At the HSE06 level, ZrTiPt2Pd4 (P4/mmm) shows a ΔE_mix vs. P4/mmm ZrPtPd2 and P4/mmm TiPtPd2 of 4.805 meV atom⁻¹.